First-principles data

[r2SCAN+D3(BJ)] Ga₂SeS (P3̄m1): average volume per atom = 23 A^3/atom